Calculated properties

DFT-LDA run on SrPbZr2O6 (space group Pmm2) finished: enthalpy of formation = -3.19 eV per atom
GGA-PBEsol run on rhombohedral tantalum niobium arsenide Ta2Nb3As5 (space group R-3m, #166) finished: enthalpy of formation = -0.18 eV per atom
PBE+U run on monoclinic sodium nickel oxide Na8Ni5O10 (space group Cm, #8) finished: enthalpy of formation = -1.34 eV per atom
GGA-PBEsol run on PbFe2HfO6 (space group R3) finished: enthalpy of formation = -1.89 eV per atom
PET-OMat-S (machine-learned potential) run on rhombohedral SnGe5N8 (space group R-3m, #166) finished: enthalpy of formation = 0.08 eV per atom
r²SCAN run on orthorhombic Ti2SiGe3 (space group C222_1, #20) finished: enthalpy of formation = -0.42 eV per atom
rev-vdW-DF2 run on orthorhombic AlBN2 (space group Pmmn, #59) finished: enthalpy of formation = -0.99 eV per atom
r²SCAN+rVV10 run on rhombohedral Sc2SeTe2 (space group R-3m, #166) (remark: doubtful: it includes the strain energy of another functional's geometry) finished: enthalpy of formation = -1.54 eV per atom
PET-OMat-S (machine-learned potential) run on tetragonal Rh-Mo-Al compound RhMoAl2 (space group P4/mmm, #123) finished: enthalpy of formation = -0.48 eV per atom
r²SCAN run on fluorite calcium difluoride (remark: doubtful: it includes the strain energy of another functional's geometry) finished: enthalpy of formation = -4.26 eV per atom [measured: formation enthalpy -4.2425 eV/atom (298 K)]
PET-OMAD-S (machine-learned potential) run on orthorhombic Be-Pd compound Be2Pd3 (space group Fmmm, #69) finished: enthalpy of formation = -0.59 eV per atom
DFT-LDA run on hexagonal HfN (hafnium(III) nitride) (space group P-6m2, #187) finished: enthalpy of formation = -1.74 eV per atom [measured: HfN (Fm-3m): formation enthalpy -373.6 kJ/mol (298.15 K)]
GGA-PBE run on orthorhombic Au-Pd-In-Sn compound Au4PdIn2Sn (space group Pmm2, #25) (remark: doubtful: it includes the strain energy of another functional's geometry) finished: enthalpy of formation = -0.12 eV per atom
GGA-PBE run on 6H-carborundum (space group P6_3mc, #186), P63mc symmetry prior to optimization (remark: doubtful: it includes the strain energy of another functional's geometry) finished: enthalpy of formation = -0.24 eV per atom [measured: formation enthalpy -65.2 kJ/mol (6H, 298 K)]
r²SCAN+D3(BJ)+SOC run on W2MoN3 (space group P3m1) (remark: doubtful: it includes the strain energy of another functional's geometry) finished: enthalpy of formation = -0.16 eV per atom
PW91 run on tetragonal HfSnSi2O8 (space group I-4m2, #119) (remark: doubtful: it includes the strain energy of another functional's geometry) finished: enthalpy of formation = -2.61 eV per atom